First-principles data

- Al6 cluster adsorbed on clean TiN(100), lowest-energy geometry found, no chemical reaction with the support: DFT-PBEsol (remark: the same calculation in r2SCAN+rVV10 missed its lab check; a larger cell may hold a lower, longer shape) adatom detachment energy (one atom, final state an isolated adatom) 0.98 eV
- a 4-atom Ru cluster on α-cristobalite SiO2(101) with 4.9 NH2 per nm², lowest form found, unreacted with the surface: r2SCAN+rVV10 (remark: this method missed its lab check; may include a change of the surface itself; an atom lies within the surface; includes the cost of raising sunken adatoms to the surface; rests on an intact structure that is metastable against reacting with the surface; the surface is metastable, as it has a lower form; the flat form isn't level) adatom detachment energy (one atom, final state an isolated adatom) 2.36 eV
- a 3-atom Ni cluster on monolayer WSe2, lowest form found, unreacted with the surface: DFT-PBEsol (remark: the same calculation in r2SCAN+rVV10 missed its lab check; an atom lies within the surface; rests on an intact structure that is metastable against reacting with the surface; a cluster changed between flat and heaped in this method; the flat form isn't level) adatom detachment energy (one atom, final state an isolated adatom) 0.35 eV
- Ru 3-mer on Si(111) with a complete CH3 termination of one CH3 on every top Si atom, lowest-energy geometry found, no chemical reaction with the support: rev-vdW-DF2 (remark: the same calculation in r2SCAN+rVV10 missed its lab check; may include a change of the surface itself; an atom lies within the surface; includes the cost of raising sunken adatoms to the surface; a much lower form may have been missed; rests on an intact structure that is metastable against reacting with the surface) adatom detachment energy (one atom, final state an isolated adatom) -0.76 eV
- Ni_6 cluster adsorbed on Ru(0001), lowest-energy geometry found, no chemical reaction with the support: r2SCAN+rVV10 (remark: this method missed its lab check; the program warned about an electronic state) adatom detachment energy (one atom, final state an isolated adatom) 0.74 eV
- 5-atom Sn cluster on hydroxylated α-Al2O3(0001), with 15.3 bridging OH per nm², lowest-energy geometry found, no chemical reaction with the support: r2SCAN+rVV10 (remark: this method missed its lab check; may include a change of the surface itself) adatom detachment energy (one atom, final state an isolated adatom) 1.55 eV
- a 5-atom Al cluster on θ-TaN(0001), with a full layer of NH in the places of the next N, lowest form found, unreacted with the surface: RPBE (remark: the same calculation in r2SCAN+rVV10 missed its lab check; rests on an intact structure that is metastable against reacting with the surface; an idealized termination) adatom detachment energy (one atom, final state an isolated adatom) -0.13 eV
- Ir_3 cluster on monolayer MoSe2, lowest-energy geometry found, no chemical reaction with the support: r2SCAN+rVV10 (remark: this method missed its lab check; rests on an intact structure that is metastable against reacting with the surface; the program warned about an electronic state) adatom detachment energy (one atom, final state an isolated adatom) 2.34 eV